Calculated properties

Crystal & Symmetry & System & Functional & Remark & Result \\
\hline
orthorhombic antipolar HfO₂ (space group No. 61, Pbca) containing lanthanum on 12.5% of its cation sites and charge-balancing oxygen vacancies on 3.12% of its O sites & - & clamped to the polar phase's (111) plane at +2% biaxial strain, in its own lowest orientation, one quasi-random Hf28La4O62 cell & r2SCAN+rVV10 & not checked against measurements & energy relative to the monoclinic film -20.3 meV per formula unit \\
gallium(III) arsenide & F4̄3m, No. 216 & Ga-core undissociated 60° dislocation with Bi on the As site,, Burgers vector 1/2⟨110⟩, line along ⟨110⟩, glide plane (111), core structure: glide set, with a 5/7 ring and a single period, one defect per 16.0 Å of line & dielectric-dependent r2SCAN hybrid on r2SCAN geometries & the same calculation in r2SCAN missed its lab check in Si & binding energy to the dislocation (positive if they attract, charge 0) 0.82 eV \\